First-principles data

2H-BaNiO₃ (#194) was studied in PBEsol+DMFT, where its maximum long-time d-shell magnetic moment in the paramagnetic phase equals 0.046 μ_B and its largest equal-time local magnetic moment of any d shell equals 1.177 μ_B.

Within DFT-HSE06, a sheet of HfS₂Br₂ is found to have an electron affinity (EA) of 4.00 eV.